Computed values

1. tetragonal Rh2MnSb: PBE crystallographic density D_x 10.24 g/cm³, ΔE vs. competing phases 37 meV per atom, E_coh per atom 4.83 eV/atom, DOS(E_F) 0.37 per eV per atom
2. LuCuS2 (P2/m, #10): r2SCAN crystallographic density D_x 6.44 g/cm³, ΔE vs. competing phases 6 meV per atom, E_coh per atom 5.08 eV/atom